DFT results

Compound, Symmetry, Case, Method, Volume [Å³/atom]
hexagonal O3PdSr, No. 186, -, SevenNet-0 (machine-learned potential), 14.4
rhombohedral AsCdSbSn, No. 160, uniaxially strained by +4.5% along [0001], OFR2, 31.8